In the lab, GaTe (C2/m) shows a band gap of 1.8 eV (layered, 0 K). DD-r2SCANH predicts that monoclinic GaTe (C2/m, no. 12) has a computed widest gap in the density of states around E_F of 1.838 eV and a computed electronic gap between occupied and empty levels of 1.838 eV.

In the lab, undoped ZnO (P63mc) shows a band gap of 3.2 eV (bulk). mBJ gives Ca substituting for Zn (Ca_Zn) in rock-salt ZnO (Fm-3m, no. 225) (x_Ca = 3.7%) a computed widest gap in the density of states around E_F of 2.939 eV and a computed electronic gap between occupied and empty levels of 2.939 eV.